Simulation summary

1. interstitial H in amorphous InGaZnO4, 168-atom sample no. 5, Fermi level at the conduction band minimum, against ½H2: HSE06 (relaxed in HSE06) (remark: a learned potential made the glass; not checked against measurements) site-minimum formation energy, charge +1 -0.97 eV, formation energy at the most stable site in charge state -1 (hydride only at charge -1) 0.51 eV